A sheet of CdCl2 (R-3m) (2 layers) was studied in SCAN, where its ionization potential (IP) equals 8.36 eV.